1. monoclinic ordered PtSSe0.5Te0.5 (Pm): rVV10 electronic DOS in a window of about ±0.4 eV centered on the Fermi energy 0.284 states/eV per atom
2. epsilon-Ti2N (P4_2/mnm), +1.5% uniaxial strain along [110]: GFN1-xTB (tight binding) (remark: without LO-TO splitting) highest phonon wavenumber at q = 0 (without LO–TO splitting) 370 cm-1
3. tetragonal Cu2HgSnS4 (I-42m), +1.5% biaxial strain in the (001) plane: BEEF-vdW energy relative to the unstrained structure 1.727 meV per atom, half-trace of the in-plane stress tensor (compression negative) 0.861 GPa
4. hexagonal Ti2RhPtGa2 (P-6m2), +1.6% biaxial strain in the (0001) plane: SevenNet-l3i5 (machine-learned potential) volume 15.6 A^3/atom